Compound  Symmetry  System  Method  Result
Sr3Ga  No. 225  -  PBEsol  lowest zone-center optical phonon frequency (negative if imaginary) 48.52 cm⁻¹
GaAlNSb  No. 26  -  PET-OMat-S (machine-learned potential)  lowest zone-center optical phonon frequency (negative if imaginary) 40.12 cm⁻¹
La3InN  No. 221  on the lattice of Lu3InN  SevenNet-l3i5 (machine-learned potential)  lowest zone-center optical phonon frequency (negative if imaginary) -75.83 cm⁻¹
HfMoCSi  R3m  -  PET-OMat-S (machine-learned potential)  lowest zone-center optical phonon frequency (negative if imaginary) 133.5 cm⁻¹
4H-Si  P63/mmc  -  Tersoff (force field)  lowest zone-center optical phonon frequency (negative if imaginary) 107.8 cm⁻¹
BiSbS2I2  No. 31  +0.5% uniaxial strain along [100]  PBE+D3(BJ)  lowest zone-center optical phonon frequency (negative if imaginary) 28.42 cm⁻¹
ordered Mg0.5Zn0.5O  No. 166  -1% uniaxial strain along [0001]  PBEsol  lowest zone-center optical phonon frequency (negative if imaginary) 169.9 cm⁻¹; ε_∞ (isotropic average) 4.021
AlWCAs  P3m1  -  PET-OMAD-S (machine-learned potential)  lowest zone-center optical phonon frequency (negative if imaginary) 82.88 cm⁻¹
CdI2-type HfS2  -  -  vdW-DF2  lowest zone-center optical phonon frequency (negative if imaginary) 110.3 cm⁻¹
wurtzite CuH  -  +1% biaxial strain in the (10-10) plane  PBEsol  lowest zone-center optical phonon frequency (negative if imaginary) 89.65 cm⁻¹
B3P2As  No. 119  +1% uniaxial strain along [100], other dimensions held  r²SCAN  lowest zone-center optical phonon frequency (negative if imaginary) 220.2 cm⁻¹
ZnO  -  +2.4% uniaxial strain along [0001]  PBE  lowest zone-center optical phonon frequency (negative if imaginary) 93.31 cm⁻¹